DFT results

Task: estimate the r²SCAN+rVV10 result for YTe2S (space group Cmcm).
Answer: plasma frequency anisotropy (ω$_p$,max − ω$_p$,min) 8.14 eV

Q: What does r²SCAN+rVV10 give for Li5RhIr4 (space group P-6m2)?
A: The plasma frequency anisotropy (ω$_p$,max − ω$_p$,min) is 8.69 eV.

Q: What does r²SCAN+rVV10 give for LaOTe$_2$ (space group Cmcm, #63)?
A: The plasma frequency anisotropy (ω$_p$,max − ω$_p$,min) is 8.36 eV.